Relaxed structures from a DFT study of Sb on As's site at the Ga core of the 90° Shockley partial in GaAs (F-43m)

They can include metastable forms and reference structures, such as a clean host or a free molecule. Learned potentials proposed many of the starting structures, and made any amorphous part.

The defect in the dipole's cell (As287Ga288Sb, charge +2), relaxed in r2SCAN:
576
Lattice="19.6274 -19.6999 0.0151 21.968 19.6999 -0.0305 0 0 16.0337" pbc="T T T"
Ga 18.004 -12.71 0.007
As 10.981 -10.27 0.012
As 17.968 -10.249 0.009
As 24.881 -10.248 0.006
Ga 20.287 -9.435 0.008
Ga 27.18 -9.437 0.001
As 20.318 -6.975 0.013
As 27.197 -6.991 0.008
Ga 22.636 -6.156 0.009
Ga 29.499 -6.195 0.023
Ga 15.685 -6.136 0.016
As 15.793 -3.67 0.032
As 22.755 -3.696 0.009
As 29.557 -3.74 0.015
Ga 18.165 -2.868 0.024
Ga 25.076 -2.865 0
As 3.416 -0.434 0.01
As 18.505 -0.421 0.038
Ga 20.841 0.424 0.008
As 35.453 2.824 -0.002
As 21.144 2.87 0.007
Ga 23.479 3.705 0
Ga 37.764 3.709 -0.02
Ga 16.668 3.77 0.003
As 30.605 6.094 0.026
As 16.718 6.2 0.009
As 23.584 6.158 0
Ga 32.943 6.943 -0.008
Ga 19.014 6.999 0
Ga 25.915 6.966 0.001
As 12.133 9.432 -0.011
As 19.023 9.442 0.003
As 25.945 9.426 -0.006
Ga 14.431 10.222 0.027
Ga 28.27 10.24 0.003
Ga 21.321 10.263 -0.009
As 21.272 12.716 -0.015
As 28.238 12.705 -0.02
Ga 16.688 13.472 -0.011
Ga 23.572 13.532 -0.024
Ga 18.848 16.801 -0.027
Ga 30.592 3.611 0.082
As 14.402 12.657 0.07
Ga 31.869 -3.012 0.215
Ga 13.897 0.648 0.252
As 32.432 -0.624 0.72
Ga 11.607 0.711 1.14
As 34.726 -0.615 1.735
As 11.008 3.007 1.846
As 12.163 -3.552 1.909
As 28.787 -0.478 1.95
Ga 24.323 0.424 1.94
Ga 6.531 3.716 1.949
Ga 13.241 3.89 1.925
As 16.991 -16.817 2.004
Ga 19.294 -15.986 2.005
As 19.175 -13.534 2.007
As 26.062 -13.538 1.994
Ga 14.473 -12.751 2.011
Ga 21.479 -12.716 2.004
As 14.464 -10.267 2.009
As 21.44 -10.262 2.007
As 28.309 -10.265 2
Ga 30.613 -9.498 2.005
Ga 9.813 -9.423 2.017
Ga 16.797 -9.437 2.015
Ga 23.741 -9.439 2.009
As 30.602 -7.074 2.012
As 16.831 -6.965 2.026
As 23.766 -6.986 2.01
As 9.812 -6.935 2.001
Ga 19.17 -6.156 2.02
Ga 26.069 -6.175 2.007
Ga 12.15 -6.055 1.958
As 4.977 -3.717 1.999
As 19.293 -3.693 2.029
As 26.16 -3.719 2.003
Ga 35.103 -3.034 2.006
Ga 7.291 -2.89 2.001
Ga 21.635 -2.862 2.011
Ga 28.464 -2.933 2.016
Ga 14.614 -2.837 2.027
As 6.913 -0.434 2.015
As 21.963 -0.414 1.999
Ga 4.564 0.412 1.998
Ga 39.279 0.43 1.961
As 4.261 2.866 1.983
As 17.715 2.883 2.018
As 24.638 2.868 1.993
Ga 34.161 3.567 2.003
Ga 20.031 3.704 2.012
Ga 27.013 3.662 1.998
As 27.087 6.128 1.999
As 34.104 6.066 1.99
As 20.129 6.157 2.007
As 13.286 6.291 2
Ga 29.437 6.925 2.036
Ga 8.71 7.003 1.959
Ga 15.595 7.019 2.009
Ga 22.439 6.982 2.003
As 15.588 9.446 2.028
As 22.465 9.437 1.999
As 29.457 9.409 2.007
Ga 17.88 10.256 2.009
Ga 24.779 10.25 1.995
As 17.833 12.699 2.006
As 24.738 12.709 1.985
Ga 20.118 13.528 1.992
Ga 27.052 13.523 1.983
As 20.004 15.98 1.977
Ga 22.283 16.815 1.969
As 21.971 19.273 1.969
Ga 32.887 -6.295 2.117
As 15.119 -0.397 2.093
Ga 17.465 0.431 2.066
As 31.713 2.767 2.136
As 32.85 -3.866 2.24
Ga 31.033 0.395 2.452
Sb 10.768 -0.302 3.579
Ga 10.914 -2.907 3.946
As 38.08 -0.429 3.903
Ga 27.643 0.402 3.904
Ga 35.695 0.415 3.872
Ga 8.085 0.491 3.944
Ga 9.923 3.782 3.902
As 20.456 -16.826 4.005
Ga 22.747 -15.998 4.002
As 15.68 -13.545 4.01
As 22.627 -13.549 4.007
Ga 18.001 -12.72 4.009
Ga 24.917 -12.73 4
As 10.977 -10.279 4.02
As 17.97 -10.26 4.013
As 24.869 -10.284 4.008
Ga 27.16 -9.477 4.003
Ga 13.297 -9.403 4.003
Ga 20.289 -9.444 4.011
As 20.322 -6.986 4.015
As 27.155 -7.046 4.011
As 13.31 -6.908 3.985
Ga 29.463 -6.331 4.015
Ga 22.637 -6.159 4.011
Ga 8.601 -6.148 4.01
Ga 15.667 -6.124 4.028
As 29.454 -3.918 4.004
As 36.236 -3.763 4.029
As 8.546 -3.681 4.001
As 22.753 -3.703 4.01
As 15.761 -3.648 4.044
Ga 3.782 -2.896 4.004
Ga 18.15 -2.854 4.029
Ga 25.069 -2.878 4.003
As 3.461 -0.438 3.994
As 25.342 -0.426 3.979
Ga 1.137 0.42 3.984
Ga 20.863 0.424 4.031
As 28.151 2.823 4.026
As 7.676 2.914 3.966
As 21.153 2.871 4.013
As 35.423 2.856 3.991
As 14.3 3.035 3.978
Ga 23.489 3.697 4.001
Ga 37.761 3.698 3.97
Ga 16.642 3.757 4.017
As 9.869 6.215 3.959
As 16.7 6.194 4.022
As 23.589 6.154 4.003
Ga 32.942 6.929 4.003
Ga 12.147 7.041 4.008
Ga 19.007 6.988 4.012
Ga 25.919 6.964 4.001
As 19.019 9.433 4.01
As 25.948 9.426 3.997
As 12.13 9.461 4.015
Ga 14.443 10.209 4.043
Ga 28.274 10.242 4.005
Ga 21.317 10.258 4.005
As 21.272 12.71 3.997
As 28.247 12.71 3.988
Ga 16.689 13.489 4.019
Ga 23.572 13.527 3.99
As 23.453 15.981 3.976
Ga 18.851 16.82 3.975
As 18.496 -0.406 4.092
Ga 14.297 0.635 4.101
Ga 30.573 3.603 4.131
As 30.597 6.087 4.07
As 14.421 12.634 4.081
Ga 31.664 -3.042 4.244
As 31.149 -0.639 4.772
As 28.846 -0.625 5.764
As 34.777 -0.48 5.92
Ga 39.254 0.422 5.916
Ga 11.008 0.699 5.938
As 21.983 19.283 5.945
As 16.971 -16.823 6.006
Ga 19.284 -15.996 6.006
As 19.166 -13.541 6.014
As 26.07 -13.531 6.002
Ga 14.51 -12.707 6.014
Ga 21.473 -12.725 6.012
As 21.432 -10.27 6.016
As 28.314 -10.259 6.005
As 14.482 -10.239 6.004
Ga 30.611 -9.471 6.037
Ga 9.812 -9.43 6.029
Ga 16.812 -9.428 6.015
Ga 23.733 -9.449 6.009
As 16.846 -6.965 6.015
As 23.752 -6.999 6.016
As 30.6 -7.046 6.043
As 9.808 -6.943 6.02
Ga 19.181 -6.157 6.017
Ga 26.055 -6.204 6.015
Ga 12.148 -6.084 6.005
As 26.12 -3.759 6.016
As 4.991 -3.712 6.008
As 19.305 -3.699 6.017
As 12.167 -3.585 5.98
Ga 28.42 -3.028 5.989
Ga 7.304 -2.875 6.002
Ga 21.645 -2.868 6.015
Ga 35.077 -2.941 6.016
Ga 14.583 -2.797 6.039
As 6.958 -0.412 5.951
As 21.976 -0.421 6.023
Ga 4.602 0.413 5.966
Ga 24.3 0.436 6.001
As 4.276 2.866 5.982
As 17.7 2.889 6.029
As 24.621 2.878 6.013
As 11.01 3.082 5.99
Ga 6.542 3.724 5.987
Ga 20.03 3.699 6.015
Ga 26.979 3.69 6.003
Ga 34.24 3.685 6.033
As 27.076 6.148 6.013
As 34.158 6.146 6.006
As 20.129 6.156 6.017
As 13.285 6.254 6.016
Ga 8.719 7.005 5.971
Ga 15.592 7.01 6.038
Ga 22.443 6.978 6.009
Ga 29.421 6.953 6.048
As 15.587 9.439 6.048
As 22.47 9.435 6.008
As 29.45 9.426 6.019
Ga 17.884 10.243 6.017
Ga 24.784 10.249 6.004
As 17.843 12.683 6.011
As 24.746 12.71 5.995
Ga 20.122 13.537 6
Ga 27.061 13.526 5.994
As 20.008 15.992 5.983
Ga 22.29 16.825 5.98
Ga 32.897 -6.283 6.096
Ga 17.32 0.449 6.085
As 31.912 2.821 6.149
Ga 13.315 3.839 6.05
As 32.864 -3.852 6.173
As 14.847 -0.323 6.242
Ga 32.551 0.442 6.456
Ga 10.839 -2.869 7.949
As 10.231 -0.444 7.888
As 25.498 -0.424 7.943
Ga 27.895 0.415 7.899
Ga 35.932 0.391 7.873
As 20.455 -16.826 8.005
Ga 22.747 -16.001 8.002
As 15.684 -13.532 8.021
As 22.635 -13.545 8.009
Ga 18.004 -12.71 8.021
Ga 24.917 -12.694 7.998
As 10.98 -10.27 8.036
As 17.968 -10.249 8.023
As 24.883 -10.248 8.009
Ga 13.309 -9.427 8.012
Ga 20.287 -9.436 8.021
Ga 27.181 -9.435 8.007
As 20.318 -6.976 8.026
As 27.197 -6.989 8.02
As 13.341 -6.95 7.99
Ga 22.636 -6.156 8.022
Ga 29.5 -6.195 8.04
Ga 8.593 -6.149 8.028
Ga 15.686 -6.139 8.016
As 36.227 -3.787 8.003
As 8.507 -3.685 8.027
As 15.796 -3.672 8.004
As 22.755 -3.696 8.023
As 29.556 -3.74 8.032
Ga 3.813 -2.871 8.02
Ga 18.168 -2.87 8.016
Ga 25.076 -2.864 8.014
As 3.531 -0.41 8.008
As 18.514 -0.422 8.026
As 38.229 -0.435 7.95
Ga 1.158 0.419 7.986
Ga 7.921 0.446 8.022
Ga 20.848 0.427 8.002
As 35.453 2.825 8.014
As 7.657 2.904 7.995
As 21.147 2.873 8.022
As 28.187 2.851 7.984
Ga 23.481 3.708 8.015
Ga 37.765 3.711 7.995
Ga 9.884 3.834 8.023
Ga 16.678 3.781 8.049
As 30.604 6.094 8.046
As 16.727 6.21 8.039
As 23.586 6.161 8.018
As 9.85 6.251 7.989
Ga 32.941 6.943 8.014
Ga 12.149 7.024 8.025
Ga 19.023 7.008 8.026
Ga 25.917 6.97 8.019
As 12.137 9.444 8.018
As 25.947 9.431 8.014
As 19.031 9.451 8.024
Ga 28.273 10.244 8.023
Ga 21.328 10.272 8.013
As 21.283 12.726 8.005
As 28.243 12.711 8.006
Ga 16.69 13.475 8.009
Ga 23.586 13.545 8
As 23.477 16.002 7.986
Ga 18.85 16.802 7.99
As 14.396 3.032 8.055
Ga 30.591 3.611 8.101
Ga 14.436 10.228 8.054
As 14.404 12.662 8.091
Ga 31.868 -3.012 8.232
Ga 13.876 0.669 8.375
As 32.428 -0.624 8.738
Ga 11.675 0.639 9.498
As 34.723 -0.613 9.75
As 12.25 -3.596 9.901
As 16.996 -16.814 10.014
Ga 19.301 -15.984 10.014
As 19.177 -13.532 10.019
As 26.05 -13.499 9.999
Ga 14.475 -12.748 10.027
Ga 21.482 -12.716 10.014
As 14.465 -10.264 10.024
As 21.439 -10.261 10.02
As 28.303 -10.236 10.015
Ga 30.612 -9.487 10.03
Ga 9.816 -9.409 10.043
Ga 16.798 -9.431 10.029
Ga 23.741 -9.439 10.018
As 30.601 -7.065 10.032
As 16.829 -6.958 10.035
As 23.764 -6.986 10.024
As 9.826 -6.915 10.029
Ga 19.168 -6.152 10.031
Ga 26.066 -6.172 10.02
Ga 12.176 -6.08 9.973
As 5.025 -3.677 10.031
As 19.287 -3.688 10.036
As 26.156 -3.717 10.019
Ga 35.102 -3.031 10.022
Ga 21.631 -2.86 10.022
Ga 28.461 -2.932 10.032
Ga 14.684 -2.813 10.012
As 28.783 -0.476 9.968
As 21.959 -0.412 10.005
Ga 4.652 0.423 10.039
Ga 24.32 0.425 9.952
Ga 39.293 0.434 9.961
As 4.246 2.87 9.999
As 17.738 2.878 10.043
As 24.64 2.87 10.008
As 10.991 2.963 9.975
Ga 34.162 3.568 10.02
Ga 20.041 3.708 10.034
Ga 27.014 3.665 10.015
Ga 6.489 3.766 9.976
Ga 13.233 3.859 10.023
As 27.091 6.133 10.017
As 34.106 6.066 10.008
As 20.139 6.161 10.028
As 13.284 6.269 10.04
Ga 8.697 7.041 9.984
Ga 15.59 7.009 10.042
Ga 22.447 6.991 10.024
As 22.476 9.448 10.019
As 29.463 9.42 10.027
Ga 17.879 10.254 10.029
Ga 24.791 10.268 10.016
As 17.834 12.698 10.024
As 24.761 12.73 10.007
Ga 20.119 13.531 10.01
Ga 27.078 13.559 10.012
As 20.007 15.983 9.993
Ga 22.287 16.82 9.984
As 21.991 19.279 9.953
Ga 32.887 -6.29 10.137
Ga 7.343 -2.806 10.062
As 15.226 -0.401 10.104
As 7.039 -0.344 10.149
Ga 17.512 0.425 10.067
Ga 29.439 6.933 10.055
As 15.588 9.439 10.051
As 31.713 2.767 10.153
As 32.85 -3.862 10.258
Ga 31.03 0.395 10.47
As 11.809 -0.388 11.736
Ga 11.177 -2.775 11.948
As 38.087 -0.426 11.906
Ga 27.637 0.403 11.922
Ga 35.701 0.416 11.883
As 20.445 -16.824 12.02
Ga 22.732 -15.992 12.021
As 15.683 -13.541 12.026
As 22.62 -13.543 12.022
Ga 18.004 -12.715 12.023
Ga 24.906 -12.717 12.02
As 10.983 -10.275 12.038
As 17.969 -10.253 12.029
As 24.863 -10.273 12.025
Ga 27.151 -9.461 12.021
Ga 13.304 -9.401 12.024
Ga 20.289 -9.44 12.027
As 20.317 -6.98 12.032
As 27.15 -7.033 12.027
As 13.322 -6.911 12.011
Ga 29.46 -6.324 12.034
Ga 22.634 -6.159 12.028
Ga 15.675 -6.114 12.044
Ga 8.668 -6.02 12.035
As 29.452 -3.913 12.021
As 36.235 -3.762 12.044
As 22.744 -3.701 12.027
As 8.693 -3.506 12.032
Ga 3.778 -2.883 12.018
Ga 25.062 -2.878 12.021
Ga 18.156 -2.849 12.047
As 3.442 -0.427 11.986
As 25.333 -0.425 11.997
Ga 1.126 0.422 11.981
Ga 20.876 0.424 12.05
As 28.15 2.824 12.042
As 14.307 2.881 11.993
As 21.167 2.873 12.03
As 35.427 2.857 12.005
As 7.58 3.009 11.994
Ga 16.6 3.702 12.035
Ga 23.498 3.704 12.018
Ga 37.765 3.701 11.984
Ga 9.851 3.841 11.976
As 16.692 6.152 12.039
As 23.602 6.164 12.02
As 9.848 6.262 11.973
Ga 32.944 6.932 12.02
Ga 12.139 7.044 12.035
Ga 18.993 6.972 12.029
Ga 25.932 6.983 12.018
As 19.015 9.421 12.027
As 12.13 9.465 12.035
As 25.971 9.453 12.015
Ga 21.313 10.253 12.022
Ga 28.302 10.289 12.022
As 21.271 12.708 12.013
As 28.304 12.775 12.008
Ga 16.688 13.49 12.035
Ga 23.571 13.529 12.006
As 23.452 15.983 11.991
Ga 18.85 16.822 11.988
As 15.773 -3.643 12.063
As 18.526 -0.406 12.108
Ga 14.094 0.41 12.103
Ga 30.574 3.605 12.148
As 30.599 6.089 12.086
Ga 14.441 10.211 12.061
As 14.421 12.636 12.099
Ga 8.078 0.619 12.231
Ga 31.662 -3.039 12.261
As 31.147 -0.637 12.79
Ga 10.293 0.615 13.315
As 28.843 -0.623 13.781
As 34.783 -0.478 13.933
Ga 39.246 0.421 13.925
As 10.948 2.929 13.93
As 21.967 19.281 13.947
As 16.967 -16.823 14.024
Ga 19.279 -15.993 14.025
As 19.164 -13.539 14.032
As 26.046 -13.501 14.036
Ga 14.513 -12.705 14.033
Ga 21.471 -12.722 14.031
As 21.43 -10.267 14.035
As 14.484 -10.235 14.027
As 28.303 -10.237 14.023
Ga 9.816 -9.413 14.039
Ga 16.813 -9.421 14.035
Ga 23.732 -9.449 14.033
As 16.843 -6.957 14.04
As 23.749 -6.999 14.036
As 9.824 -6.92 14.034
Ga 19.179 -6.151 14.039
Ga 26.052 -6.203 14.037
Ga 12.166 -6.068 14.032
As 26.117 -3.757 14.034
As 4.99 -3.712 14.013
As 19.298 -3.693 14.045
As 12.22 -3.577 14.039
Ga 28.417 -3.026 14.007
Ga 21.64 -2.866 14.038
Ga 35.078 -2.939 14.031
Ga 7.289 -2.823 14
As 6.739 -0.409 14.008
Ga 4.461 0.414 14.022
Ga 24.296 0.436 14.025
As 4.234 2.875 14.012
As 17.713 2.872 14.039
As 24.623 2.878 14.032
Ga 13.234 3.737 13.987
Ga 20.031 3.695 14.029
Ga 26.98 3.693 14.02
Ga 34.244 3.685 14.048
Ga 6.49 3.762 14.018
As 34.161 6.146 14.022
As 13.262 6.18 14.015
As 20.131 6.151 14.031
As 27.08 6.153 14.03
Ga 8.698 7.034 13.982
Ga 15.562 6.975 14.039
Ga 22.443 6.977 14.023
As 22.47 9.433 14.022
As 29.457 9.437 14.033
Ga 17.871 10.228 14.03
Ga 24.785 10.25 14.018
As 17.836 12.671 14.026
As 24.746 12.709 14.008
Ga 20.113 13.529 14.013
Ga 27.06 13.532 14.002
As 19.998 15.986 13.997
Ga 22.278 16.822 13.99
Ga 30.606 -9.465 14.051
As 30.599 -7.04 14.059
Ga 32.896 -6.28 14.111
Ga 14.627 -2.79 14.088
As 21.971 -0.418 14.053
Ga 17.343 0.43 14.106
Ga 29.424 6.96 14.062
As 15.576 9.412 14.06
As 32.865 -3.849 14.189
As 14.956 -0.339 14.241
As 31.915 2.822 14.165
Ga 32.555 0.442 14.471
As 10.159 -0.398 15.592
Ga 10.797 -2.785 15.934
Ga 27.895 0.415 15.917
Ga 35.935 0.389 15.892
Ga 9.858 3.819 15.911
As 20.44 -16.826 16.031
Ga 22.73 -15.995 16.031
As 15.684 -13.533 16.04
As 22.628 -13.541 16.036
Ga 24.913 -12.694 16.037
Ga 13.308 -9.421 16.036
As 13.338 -6.94 16.023
Ga 8.586 -6.148 16.033
As 36.226 -3.789 16.019
As 8.494 -3.688 16.013
Ga 3.784 -2.887 16.019
As 25.499 -0.424 15.963
As 38.233 -0.435 15.97
Ga 1.084 0.414 16.018
Ga 7.876 0.392 15.984
As 7.64 2.871 15.985
As 28.188 2.851 16.001
As 14.382 3.019 16.017
As 9.839 6.239 15.974
Ga 12.139 7.008 16.006
As 23.454 15.987 15.995
